First-principles data

ordered HgSe0.75Te0.25 (P3m1, trigonal) / Stillinger-Weber (force field) / min. optical phonon freq. at Γ (imag. as negative): 28.85 cm-1